compound; space group; method; result
Li2Fe(HPO4)(PO4); P21, #4; HSE; highest Fe on-site moment magnitude within atom-centered spheres 4.09 Bohr magnetons
Na2IrBr6; P-31m, #162; HSE; highest Ir on-site moment magnitude within atom-centered spheres 0.63 Bohr magnetons